When a C atom (in C11H24N3Zr; bonded to H, 2 C and Zr; one of 5 alike) of reacted ZrCp(NMe2)3 (turned into C11H24N3Zr (with H from the slab, on O)) on α-cristobalite SiO2(101) with 4.9 single silanols per nm² (coverage 0.61 per nm²) is calculated with PBEsol ΔSCF on r2SCAN+rVV10 geometries (remark: its lab check passed, but had no case like this; other products may be lower), the C 1s XPS peak position on a binding-energy scale zeroed at the adsorbate-free surface's vacuum level and calibrated with one measured line is 290.40 eV.
When a C atom (bonded to 3 H and C; one of 3 alike) of intact adsorbed tBuOH on (2×2)-O/Ru(0001) (0.25 ML, hcp hollow) (coverage 0.99 per nm²) is calculated with PBEsol ΔSCF on r2SCAN+rVV10 geometries (remark: its lab check passed, but had no case like this; the hole is probably overscreened in this small cell), the C 1s BE (vs. E_F, one-point calibration to experiment) is 284.74 eV.